Simulation summary

With HISS + one-dimensional multiphonon theory with HSE06 coupling, we obtain for a P atom occupying an O lattice site in IGZO [P2/m] (ordered cations, at the O site with nearest neighbours 2 Ga + 2 Zn (d_avg = 2.03 Å), spin moment 1 μB in the +2 charge state and 0 μB in the +1 charge state) (remark: one charge is never the lowest (negative U); depends on where the coupling is taken; such values missed their lab check badly, and real capture can be far faster) a direct multiphonon capture cross-section at 300 K (hole capture at charge +1) of 9e-20 cm². With r²SCAN ΔSCF on r²SCAN+rVV10 geometries, we obtain for a C atom (in C8H14HfNO; bonded to H, 2 C and Hf; one of 5 alike) of the adsorbed product of the step O-Hf(C5H5)(NMe2)2* + MeOH → O-Hf(C5H5)(NMe2)(OMe)* + HNMe2 (earlier: HfCp(NMe2)3 binds at O-H and loses NMe2 as HNMe2) on silanol-terminated SiO2 (α-cristobalite, (101) face) with 4.9 single ≡Si–OH sites per nm² (adsorption density 0.61 nm⁻²) (remark: its lab check passed, but had no case like this; the product may have lower forms) a core-level C 1s binding energy (from the vacuum level of the adsorbate-free surface, calibrated to one measured line) of 290.24 eV.